Computed values

| Formula | Space group | Functional | Theoretical energy band gap [eV] |
|---|---|---|---|
| CsLaO$_{6}$Zr$_{2}$ | Amm2 | HSE06@PBE | 5.05 |
| AsNbPTa | Imm2 | PBEsol | 0.00 |